DFT results

An O atom (bonded to 1 In, 1 Ga and 2 Zn; 2.98 Å from the defect) at an O vacancy holding one H (charge +1; as H on metal; the missing O was bonded to 1 In, 1 Ga and 2 Zn; nearest metals Zn at 1.7 Å, Zn at 1.9 Å, Ga at 2.2 Å, In at 2.5 Å and Zn at 3.1 Å) in a-InGaZnO4 (low density, 4.75 g/cc) was studied in DFT-r2SCAN (remark: not checked against measurements; a learned potential made the glass; without the cell's charged background, about 0.2 eV higher per unit of positive charge; with the core hole its sign may differ), where its initial-state O 1s binding energy relative to the average for oxygen in the defect-free film equals 0.31 eV and its defect-induced initial-state shift in the O 1s binding energy of the same atom equals -0.01 eV.